r2SCAN run on Sr₂Pd₂In (No. 15), +3% (100) biaxial strain finished: maximum distance from In to its first-shell neighbors = 2.796 Å, strain perpendicular to the (100) plane = -2.821 %
r2SCAN run on BaPbZr₂O₆ (No. 63) finished: direction-averaged hole mass mh (harmonic mean) = 0.786 m_e
r2SCAN run on Nb₆CN₂ (No. 164), -3% (0001) biaxial strain finished: strain perpendicular to the (0001) plane = 2.762 %
r2SCAN run on HfTaAlC (No. 164), 17% unlike-species pairs, P3̄m1 ordering finished: ΔEf = -0.72 eV/atom